Simulation summary

hexagonal BaAuP in P63/mmc; PET-MAD-S 1.6 (machine-learned potential); volume 25.7 Å³ per atom